## CoGa2Al6 [Immm], (001) surface, 12.5 Å film
HSE06 results
remark: doubtful: it includes the strain energy of another functional's geometry
surface energy: 0.96 J/m²

## Sc6RuSe2 [P-62m, no. 189]
WC results
remark: doubtful: it includes the strain energy of another functional's geometry
formation energy: -0.91 eV per atom

## HfZrS2Te2 [C2/m, no. 12]
LDA results
density of states within about 0.2 eV of the Fermi level: 0.154 states/eV per atom

## TiMoAl4, thin film exposing the (001) face, about 12 Å thick ({001} on the underlying tetragonal axes), with Ni for the outermost Ti
PBEsol results
work function: 4.22 eV

## YIr4Ge6 [I-42m, no. 121]
PBEsol results
elastic constant C33: 305.9 GPa
elastic constant C44: 77.00 GPa
Poisson's ratio (Hill average): 0.313
longitudinal speed of sound in a polycrystal: 4.883 km/s
transverse speed of sound in a polycrystal: 2.546 km/s
elastic Debye temperature: 326.1 K

## Sb10Se3 [R-3m]
r²SCAN+D3(BJ)-ATM results
density of states within about 0.4 eV of the Fermi level: 0.144 states/eV per atom

## CsAsH [C2/m, no. 12]
HSE06 results
calculated widest gap near the Fermi level: 1.226 eV
calculated gap between filled and empty levels: 1.226 eV

## Sc6Ru5Fe [C2/m, no. 12], Pd-for-Ru substitution (Pd_Ru) (site 1 of 3), 1 in 10
HSE12s results
density of states within about 0.4 eV of the Fermi level: 0.423 states/eV per atom
spin polarisation near the Fermi level: -10.64 %
net spin moment of the cell: 5.51 μB
largest spin moment on one atom: 3.449 μB

## zinc aluminum telluride [P-42m, no. 111], Ga-for-Zn substitution (Ga_Zn), 1 in 4
HSE06 results
remark: doubtful
net spin moment of the cell: 0.500 μB
largest spin moment on one atom: 0.126 μB

## MgZn6O7 [Imm2, no. 44], neutral Zn-site vacancy (V_Zn) (site 2 of 3), 28-atom cell
HSE06 results
calculated widest gap near the Fermi level: 1.537 eV
calculated gap between filled and empty levels: 0.299 eV
net spin moment of the cell: 2 μB
largest spin moment on one atom: 0.428 μB

## LiBaBi [P4/nmm, no. 129]
PBEsol results
elastic constant C44: 15.65 GPa
Poisson's ratio (Hill average): 0.236
longitudinal speed of sound in a polycrystal: 2.980 km/s
transverse speed of sound in a polycrystal: 1.751 km/s
elastic Debye temperature: 183.0 K

## AuAgC4N4 [P2/c, no. 13], Se-for-N substitution (Se_N) (site 2 of 2), 1 in 16
r2SCAN results
substitution energy: 2.02 eV

## VFeSb [P63/mmc, no. 194]
HSE06 results
remark: doubtful: it includes the strain energy of another functional's geometry
formation energy: 0.15 eV per atom

## HfSn3S5Se3 [Cm, no. 8], I-for-Se substitution (I_Se) (site 2 of 3), 1 in 6
HSE06 results
calculated widest gap near the Fermi level: 0.877 eV
calculated gap between filled and empty levels: 0.000 eV

## CaAs2 [Pnma, no. 62], Si-for-As substitution (Si_As) (7-fold site), 1 in 16
r2SCAN results
substitution energy: 1.00 eV

## MgCu5 [P6/mmm]
HSE03 results
density of states within about 0.4 eV of the Fermi level: 0.280 states/eV per atom

## Ta3WCu4Al4 [Cm, no. 8], Nb-for-Ta substitution (Nb_Ta) (next to 7 Al, 5 Cu, 1 Ta and 3 W), 1 in 9
PBEsol results
density of states within about 0.4 eV of the Fermi level: 0.427 states/eV per atom

## TiPt7 [I4/mmm, no. 139]
PBEsol results
formation energy: -0.49 eV per atom

## Ti5Nb3CN7 [Cm, no. 8]
r²SCAN+SOC results
density of states within about 0.4 eV of the Fermi level: 0.401 states/eV per atom

## FePt5(10-10) surface [P-62m, no. 189], 4.1 Å film
LDA results
net magnetic moment: 0.90 μB per atom

## LiSr4B3N6 [Im-3m], neutral Sr vacancy, 28-atom cell
HSE06 results
calculated widest gap near the Fermi level: 2.866 eV
calculated gap between filled and empty levels: 0.000 eV
net spin moment of the cell: 2 μB
largest spin moment on one atom: 0.118 μB

## ScSb5Se6Te3 [Cm, no. 8], 2D sheet, 1 layer
PET-OMAD-S+D3(BJ) (machine-learned potential) results
formation energy: -0.32 eV per atom

## LaCoNiAs2 [I-4m2, no. 119]
HSE06 results
remark: doubtful: it includes the strain energy of another functional's geometry
formation energy: -0.89 eV per atom

## Sr2Ni4SnSb3 [P-4m2, no. 115], neutral Sn-on-Ni antisite defect (Sn_Ni) (site 1 of 3), 30-atom cell, from the pure elements
MACE-MPA-0 (machine-learned potential) results
formation energy: 1.23 eV

## Sc4Zr5(101) surface [I4/mmm, no. 139], 8.1 Å film
MGGAC results
density of states within about 0.2 eV of the Fermi level: 1.109 states/eV per atom

## Ta2W5 [R-3m, no. 166]
r2SCAN results
density of states within about 0.4 eV of the Fermi level: 0.395 states/eV per atom

## Y3CBi(10-10) surface [P63/mmc, no. 194], 5.8 Å film
MVS results
density of states within about 0.2 eV of the Fermi level: 0.499 states/eV per atom

## Ti4C3S [P63/mmc, no. 194]
SevenNet-l3i5 (machine-learned potential) results
shear modulus (Hill average): 128.5 GPa
Young's modulus (Hill average): 320.0 GPa
elastic constant C11: 374.0 GPa
elastic constant C12: 117.2 GPa
elastic constant C13: 135.5 GPa
elastic constant C33: 361.0 GPa

## gold [Im-3m, no. 229], Cr on a lattice site (Cr_Au), 3.12% Cr
PBEsol results
lattice constant a: 3.241 Å
mean distance from the doped site to its 8 nearest neighbours: 2.779 Å
change in volume per atom: -0.326 %

## IrRuRh4Ni2Al8 [Imm2, no. 44]
vdW-DF-cx results
remark: doubtful: it includes the strain energy of another functional's geometry
energy of mixing from RuRh2NiAl4 and IrRh2NiAl4 in the Amm2 structure: 2.041 meV/atom

## Ti3Fe2Ga [P4/mmm], (110) surface, 8.2 Å film
r2SCAN results
work function: 4.42 eV

## SrPt4P6 [C2/c, no. 15], As-for-P substitution (As_P) (site 3 of 3), 1 in 24
HSE06 results
calculated widest gap near the Fermi level: 0.794 eV
calculated gap between filled and empty levels: 0.794 eV